According to r2SCAN+rVV10 with HSE06 band edges, a trigonal Ta2N(10-10)/cubic K3OI(110) Schottky contact (remark: this method failed a lab check: a barrier's change between two metals on one substrate) has an electron barrier of 0.00 eV and a hole barrier of 2.36 eV.
According to r2SCAN+rVV10 with HSE06 band edges, Mo(110) on an orthorhombic perovskite-structured CaZrO3(001) substrate has an electron barrier of 1.37 eV.
According to r²SCAN, Sn_(Ge,Si) at the Ti5Si3(0001)/Si0.5Ge0.5(111) interface (sheet concentration of 0.63×10¹⁴ atoms/cm²) (remark: another sort of site lies lower; an idealized interface; this method failed its lab check) has a shift of the electron barrier (doped less clean) of 0.00 eV.
According to a dielectric-dependent hybrid + SOC, Ba0.5Sr0.5Hf0.5Ti0.5O3/NaTaO3 on AgNbO3(001) has a hole barrier from the first layer into the second of 0.152 eV, a theoretical first layer's gap of 4.511 eV and a theoretical second layer's gap of 4.345 eV.